First-principles data

Within r2SCAN+D3(BJ)-ATM, AlYSi (No. 187) is found to have a density of states within about 0.2 eV of the Fermi level of 0.139 states/eV per atom, a Drude plasma energy (mean over directions) of 2.092 eV, a resistivity times mean free path, ρλ (mean over directions) of 64.02 10⁻¹⁶ Ω m² and a resistivity times mean free path, ρλ (in the basal plane) of 63.54 10⁻¹⁶ Ω m².

Within mBEEF, InPdCuLa (No. 160) (in the unit cell of LaPtPdIn) is found to have a density of states within about 0.2 eV of the Fermi level of 0.681 states/eV per atom and a mean Fermi velocity of 4.533 10⁵ m/s.

Within MS-PBEl, WTiHfSi6 (No. 3) is found to have a density of states within about 0.2 eV of the Fermi level of 0.244 states/eV per atom.

MnP-type nickel germanide ((001) in-plane biaxial strain of -1%) was studied in LAK, where its density of states within about 0.2 eV of the Fermi level equals 0.310 states/eV per atom.

SnCu2Au2Sb (No. 160) was studied in r2SCAN+SOC, where its density of states within about 0.2 eV of the Fermi level equals 0.339 states/eV per atom.

Within HSE, ZnRuNb (No. 194) is found to have a density of states within about 0.2 eV of the Fermi level of 0.957 states/eV per atom.

Cu3YB2 (No. 191) was studied in AM05, where its density of states within about 0.2 eV of the Fermi level equals 0.537 states/eV per atom.

PtCu3 (Cmmm) (on the lattice of PtPd3) was studied in OFR2, where its density of states within about 0.2 eV of the Fermi level equals 0.435 states/eV per atom and its mean Fermi velocity equals 5.966 10⁵ m/s.

Within N12, SnGaCo (No. 216) is found to have a density of states within about 0.2 eV of the Fermi level of 0.639 states/eV per atom and a mean Fermi velocity of 6.327 10⁵ m/s.

Within HSE, InNi4Ge3 (No. 229) is found to have a density of states within about 0.2 eV of the Fermi level of 0.314 states/eV per atom, a shear modulus (Hill average) of 18.20 GPa, a Young's modulus (Hill average) of 52.39 GPa, an elastic constant C11 of 174.2 GPa, an elastic constant C12 of 129.5 GPa and an elastic constant C44 of 15.86 GPa.

Al5Hf (No. 65) was studied in GGA-PBEsol, where its density of states within about 0.2 eV of the Fermi level equals 0.529 states/eV per atom.

IrCoGe2 (No. 26) (in the unit cell of RuIrGe2) was studied in r2SCAN+rVV10, where its density of states within about 0.2 eV of the Fermi level equals 0.321 states/eV per atom, its spin polarisation near the Fermi level equals 0.02 % and its largest spin moment on one atom equals 0.895 μB.

Within vdW-DF3-opt2, Ga3AlAsBi3 (No. 25) is found to have a density of states within about 0.2 eV of the Fermi level of 0.066 states/eV per atom.

Within HSE, ZrNi6Al (P4/mmm) (at 8 GPa) is found to have a density of states within about 0.2 eV of the Fermi level of 0.433 states/eV per atom.

Sn2GaTi6 (No. 189) was studied in DFT-LDA, where its density of states within about 0.2 eV of the Fermi level equals 0.827 states/eV per atom.

dicobalt carbide (No. 58) was studied in HSE, where its density of states within about 0.2 eV of the Fermi level equals 0.469 states/eV per atom.

Within vdW-DF3-opt1, VW2Nb3 (No. 123) is found to have a density of states within about 0.2 eV of the Fermi level of 1.024 states/eV per atom.

Within GGA-PBEsol, WTa3 (No. 10) is found to have a density of states within about 0.2 eV of the Fermi level of 0.990 states/eV per atom, a mean Fermi velocity of 4.989 10⁵ m/s, a Drude plasma energy (mean over directions) of 7.604 eV and a resistivity times mean free path, ρλ (mean over directions) of 5.561 10⁻¹⁶ Ω m².

AgCuIn (I4mm) was studied in LDA (VWN), where its density of states within about 0.2 eV of the Fermi level equals 0.252 states/eV per atom and its mean Fermi velocity equals 11.84 10⁵ m/s.

Al2Co2Ge (No. 164) was studied in DFT-LDA, where its density of states within about 0.2 eV of the Fermi level equals 0.601 states/eV per atom.

Within HSEsol, AlZr2Si2 (No. 71) is found to have a density of states within about 0.2 eV of the Fermi level of 0.351 states/eV per atom.

Within r²SCAN, SnAg2Co3 (No. 12) is found to have a density of states within about 0.2 eV of the Fermi level of 0.530 states/eV per atom, a spin polarisation near the Fermi level of -47.28 %, a shear modulus (Hill average) of 41.20 GPa, a Young's modulus (Hill average) of 110.5 GPa, a largest spin moment on one atom of 2.077 μB and a Poisson's ratio (Hill average) of 0.341.

Within AM05, Pb3Ge2Sn (Imm2) is found to have a density of states within about 0.2 eV of the Fermi level of 0.220 states/eV per atom.

ditantalum nitride (No. 194) (in the unit cell of Re2N) was studied in HSEsol, where its density of states within about 0.2 eV of the Fermi level equals 0.336 states/eV per atom.